Computed values

When AlNbO4 (#119) (biaxially strained by +2% in the (001) plane, cell otherwise fixed) is calculated with HSE06 hybrid DFT, the calculated band gap is 3.1 eV.
We ran HSE06 hybrid DFT on Hf4InSnN2 (#187) and found that its calculated band gap is 0.0 eV.
We ran r²SCAN+rVV10 on LiMgGaO3 (#44) (at the lattice parameters of LiMgInO3) and found that its calculated band gap is 3.1 eV.
We ran HSE06 hybrid DFT on SrPdZnGa (#8) and found that its calculated band gap is 0.0 eV.
When Nb6Mo4CoRu (#139) is calculated with HISS, the calculated band gap is 0.0 eV.
When ScIrGa2 (#63) (at a pressure of 1.5 GPa) is calculated with optB88-vdW, the calculated band gap is 0.0 eV.
When HfZr5Rh4Cu2 (I4mm) (+4.5% biaxial strain in the (110) plane) is calculated with HSE06 hybrid DFT, the calculated band gap is 0.0 eV.
We ran HSE06 hybrid DFT on In3Ga3Sb4As2 (#156) and found that its calculated band gap is 0.0 eV.
Measurements on unstrained Al (phase not stated) find a band gap of 0 eV (a metal, no gap). We ran GW (G0W0@PBEsol) on hcp Al (uniaxial strain ε = +1.6% along [0001]) and found that its calculated band gap is 0.0 eV.
We ran PBEsol+D3 on Mg2CdZn3Te6 (#156) (under biaxial strain of +2.4% in the (0001) plane) and found that its calculated band gap is 1.0 eV.
When Rb2K2SeS (Pmn21) is calculated with DFT (PBEsol), the calculated band gap is 2.1 eV.
We ran HSE06 hybrid DFT on BaIrRhB2 (#22) and found that its calculated band gap is 0.0 eV.